* (11-20)-oriented ZnCdS2 surface (space group P3m1, no. 156), 7.9 Å film: DFT (r2SCAN) IP 6.4 eV
* In6Te2Se3S (space group Cm, no. 8), nanosheet, 2 layers: PBE+D3(BJ) cleavage energy Ecl 0.3 J m-2
* SiGe3O8 (space group C2, no. 5): DFT-PBEsol average volume per atom 15 Å3/atom
* MoSiC2 (space group P63mc, no. 186), molybdenum-site niobium (Nb_{Mo}), 25% Nb: DFT (LDA) lattice parameter a 3.091 Å, lattice parameter c 11.01 Å, avg. dopant–NN distance (4 neighbors) 2.048 Å, ΔV/V (per-atom volumes) 1.309 %
* Mo4TaSc (space group F-43m, no. 216): revPBE (remark: doubtful: it includes the strain energy of another functional's geometry) E_form 0.0 eV per atom
* Al2Ga3BAsSb5 (space group P1, no. 1), neutral hydrogen interstitial (H_{i}), 24-atom cell, from the pure elements: DFT (LDA) formation enthalpy 0.1 eV
* B1 hafnium carbide, neutral carbon vacancy (V_{C}), 32-atom cell: DFT-PBE DOS within ~0.4 eV of EF 0.189 states/eV per atom
* NaBH4 (space group P42/nmc): DFT-PBEsol (remark: doubtful) lattice parameter a 4.272 Å, lattice parameter c 5.813 Å [observed: a = 4.332 Å (low-temperature tetragonal, below 190 K, X-ray diffraction)]
* (110)-oriented HgCdSe2 surface (space group Pmn21, no. 31), 11.4 Å film: hybrid DFT (HSE06) electron affinity (EA) 4.5 eV
* GeSi2 (space group I-4m2, no. 119): DFT-PBE calculated maximum bandgap in the neighbourhood of the Fermi energy 0.533 eV, calculated occupied-unoccupied gap 0.533 eV
* SnBiSbTe4 (space group R3m), sheet, 2 layers: TPSS (remark: doubtful) electron affinity (EA) 4.4 eV
* (100)-oriented TiLaKO4 surface (space group P4/nmm, no. 129), 7.6 Å film: DFT (r2SCAN) average distance from each atom to its closest neighbor 2.094 Å, z_max − z_min of the slab's atomic positions 6.091 Å, shortest interatomic distance d_min 1.709 Å